First-principles data

formula & case & method & remark & segregation energy at the most stable site, relative to a substitutional site in bulk RhAl (negative = favorable segregation) [eV] \\
\hline
Zn substituting for Rh at the Σ5 (310)[001] symmetric tilt grain boundary in CsCl-type RhAl & one solute atom per 0.84 nm² & r2SCAN meta-GGA & not checked against measurements & -1.63 \\